Calculated properties

crystal; symmetry; case; method; calculated VBM–CBM gap [eV]; observed
tetragonal Li2HCl; P4/mbm; -; WC; 2.63; -
hexagonal Ni3Fe3Sn2; P-6m2; -; revTPSS; 0.00; -
tetragonal PbGeO2; P4/nmm; -; HSE06@PBE; 1.96; -
beta-Si3N4; P63/m; ε_biax = +1.5% in the (0001) plane; DFT (r2SCAN); 4.83; unstrained Si3N4 (amorphous): band gap = 5.0 eV (approximate value)
TiPdCo2Si4; Pm; at 8 GPa; DFT (r2SCAN); 0.00; -
cubic BaTiO3; Pm-3m; cell parameters taken from PbTiO3; hybrid DFT (HSE06); 3.16; unstrained BaTiO3 (Pm-3m): band gap = 3.41 eV (thermal gap from high-temperature equilibrium conductivity (above 600 C), conductivity minimum vs PO2)
tetragonal Pb2ZrHfO6; P4mm; cell parameters taken from Pb2ZrTiO6; hybrid DFT (HSE06); 3.26; -
tetragonal RbNbO3; P4mm; -; GW (G0W0 from LDA); 3.30; -